Cs1 Li1 S1 (space group P6̄m2) was studied in DFT-HSE06, where its theoretical direct gap Eg,dir equals 3.292 eV.